Calculated properties

DFT-r2SCAN predicts that F-43m SiGe containing 8.7×10²⁰ cm⁻³ of Sb_Si defects (3.7% of Si sites) (ordered alloy, periodically repeated neutral dopants, lattice constants fixed at the undoped r2SCAN values) (remark: not checked against measurements) has a change from spin-orbit coupling in the Fermi level's depth in the band (undoped host with as many electrons in rigid bands) of 0.000 eV. DFT-r2SCAN gives Si3Ge (P-4m2) with B on 12.5% of the Ge sites (1.5×10²¹ cm⁻³) (ordered alloy, periodic array of neutral dopants, at the undoped r2SCAN lattice) (remark: not checked against measurements) a change from spin-orbit coupling in the Fermi level's depth in the band (undoped host with as many holes in rigid bands) of 0.037 eV. DFT-r2SCAN predicts that SnO2 (P42/mnm) with Ta on 4.17% of the Sn sites (1.1×10²¹ cm⁻³) (periodic array of neutral dopants, at the undoped r2SCAN lattice) (remark: not checked against measurements) has a change from spin-orbit coupling in the Fermi level's depth in the band (undoped host with as many electrons in rigid bands) of -0.001 eV. DFT-r2SCAN gives the P42/mnm phase of SnO2 in which tungsten substitutes for 3.12% of the tin atoms (8.6×10²⁰ dopants per cm³) (neutral dopants in a periodic supercell, undoped r2SCAN lattice parameters) (remark: not checked against measurements) a change from spin-orbit coupling in the Fermi level's depth in the band (undoped host with as many electrons in rigid bands) of -0.001 eV. DFT-r2SCAN predicts that F-43m InAs containing 2.8×10²⁰ cm⁻³ of Si_In defects (1.56% of In sites) (ordered array of charge-neutral dopants, undoped lattice constants from r2SCAN+rVV10) (remark: not checked against measurements) has a change from spin-orbit coupling in the Fermi level's depth in the band (undoped host with as many electrons in rigid bands) of -0.001 eV. DFT-r2SCAN predicts that Sb-doped Si3Ge (P-4m2, 1.5×10²¹ cm⁻³, 12.5% of Ge sites substituted) (ordered alloy, periodically repeated neutral dopants, lattice constants fixed at the undoped r2SCAN values) (remark: not checked against measurements) has a change from spin-orbit coupling in the Fermi level's depth in the band (undoped host with as many electrons in rigid bands) of 0.000 eV. DFT-r2SCAN gives 4H-SiC (P63mc) with a substitutional P concentration of 1.3×10²¹/cm³ (2.78% of C lattice sites) (periodic array of neutral dopants, site beside 4 Si (hexagonal), at the undoped r2SCAN lattice, site symmetry 3m) (remark: not checked against measurements; another form is close in energy, and other methods may prefer it) a change from spin-orbit coupling in the Fermi level's depth in the band (undoped host with as many electrons in rigid bands) of 0.000 eV. DFT-r2SCAN predicts that F-43m SiGe containing 3.7×10²⁰ cm⁻³ of P_Si defects (1.56% of Si sites) (ordered alloy, periodically repeated neutral dopants, lattice constants fixed at the undoped r2SCAN values) (remark: not checked against measurements) has a change from spin-orbit coupling in the Fermi level's depth in the band (undoped host with as many electrons in rigid bands) of 0.000 eV. r2SCAN on r2SCAN+rVV10 geometries predicts that 2H-MoSe2 (P63/mmc) with 6.25% of the Se atoms replaced by Br (2.0×10²¹ cm⁻³) (neutral impurities arranged periodically in the bulk layered host, at the pure host's r2SCAN+rVV10 lattice constants) (remark: not checked against measurements) has a change from spin-orbit coupling in the Fermi level's depth in the band (undoped host with as many electrons in rigid bands) of -0.002 eV. DFT-r2SCAN gives 4H-SiC (P63mc) with a substitutional Bi concentration of 1.3×10²¹/cm³ (2.78% of C lattice sites) (periodic array of neutral dopants, site beside 4 Si (hexagonal), at the undoped r2SCAN lattice, site symmetry 3m) (remark: not checked against measurements; another form is close in energy, and other methods may prefer it) a change from spin-orbit coupling in the Fermi level's depth in the band (undoped host with as many electrons in rigid bands) of 0.000 eV. DFT-r2SCAN gives hexagonal ZnO (P63mc) with Nb substituting for 6.25% of the Zn atoms (2.6×10²¹ cm⁻³) (neutral dopants in a periodic supercell, undoped r2SCAN lattice parameters) (remark: not checked against measurements) a change from spin-orbit coupling in the Fermi level's depth in the band (undoped host with as many electrons in rigid bands) of 0.000 eV. DFT-r2SCAN predicts that F-43m InP containing 3.1×10²⁰ cm⁻³ of Si_P defects (1.56% of P sites) (ordered array of charge-neutral dopants, undoped lattice constants from r2SCAN+rVV10) (remark: not checked against measurements) has a change from spin-orbit coupling in the Fermi level's depth in the band (undoped host with as many holes in rigid bands) of 0.025 eV. DFT-r2SCAN predicts that Si (Fd-3m) with As on 0.463% of the Si sites (2.3×10²⁰ cm⁻³) (periodic array of neutral dopants, at the undoped r2SCAN lattice) (remark: not checked against measurements) has a change from spin-orbit coupling in the Fermi level's depth in the band (undoped host with as many electrons in rigid bands) of 0.000 eV.